Hf2Ge [I4/mcm, #140] by RPBE → RPBE ΔE_ads(*H) -1.04 eV
Hf3Pd12Zn [P4/mmm], interstitial N by r2SCAN meta-GGA → interstitial nitrogen binding energy -1.15 eV, ΔV_rel(N_i) 9.2 Å³, total magnetic moment of the cell with one extra N atom relative to the pristine cell 0.00 Bohr magnetons
Ba2In5P5(103) [Pnma, #62] by r2SCAN+rVV10 → γ_surf 0.80 J m⁻²
PdAuSn2 [P-3m1], (11-20) surface by RPBE → E_vac − E_F 4.25 eV
Ag2PtF6 [R-3, #148] by r2SCAN+D4 → bulk modulus K 39 GPa
Hg3TeSe2 [Imm2, #44] by r2SCAN meta-GGA → E_form -0.23 eV/atom
CaPt [R-3m, #166] by r2SCAN+rVV10 → interlayer sliding barrier 1.91 meV/Å^2, sliding energy barrier (higher value if there are two interlayer gaps) 1.91 meV/Å^2
Ca15Cu16CoO32 [C2/m] by r2SCAN+U → net spin moment 0.05 μB per atom